First-principles data

## monoclinic AuGaTe [P2₁/c, no. 14]
r2SCAN+rVV10 results
effective mass of electrons along the crystallographic b axis: 0.11 m_e
effective electron mass at 3° to the a direction: 0.12 m_e
electron effective mass along a direction 3° from the reciprocal axis c*: 0.58 m_e

## orthorhombic CsCdAlF₆ [Imma, no. 74]
r²SCAN results
effective mass of electrons along the crystallographic b axis: 0.56 m_e
electron effective mass along the a axis: 0.64 m_e
me*[001]: 0.65 m_e

## tetragonal RaMg₂RuH₈ [P4₂/mmc, no. 131]
r²SCAN results
ab-plane effective electron mass: 0.50 m_e
me*[001]: 1.4 m_e

## triclinic C₁₇H₁₅N₃O₄S [P1̄, no. 2]
r2SCAN+rVV10 results
effective electron mass at 3° to the a direction: 4.3 m_e
electron effective mass at 19° from the b axis: 13 m_e

## monoclinic C₁₃H₁₂Cl₂O₅ [P2₁, no. 4]
r2SCAN+rVV10 results
electron effective mass at 5° from the c axis: 2.8 m_e
effective mass of electrons along the crystallographic b axis: 4.6 m_e
me* at 5° from the (100) plane normal: 24 m_e

## LiMnIrO6 [C2]
r²SCAN results
electron effective mass along a direction 5° from the reciprocal axis c*: 1.6 m_e
effective electron mass at 5° to the a direction: 6.3 m_e
effective mass of electrons along the crystallographic b axis: 12 m_e

## monoclinic TaVO₄ [P2₁/c, no. 14]
r2SCAN+U results
me*[001]: 1.1 m_e
effective mass of electrons along the crystallographic b axis: 3.4 m_e

## Zn(AsF6)2 [P-1]
r2SCAN+rVV10 results
effective electron mass at 13° to the b* axis: 0.64 m_e
effective electron mass at 2° to the a direction: 0.74 m_e
electron effective mass along a direction 4° from the reciprocal axis c*: 0.99 m_e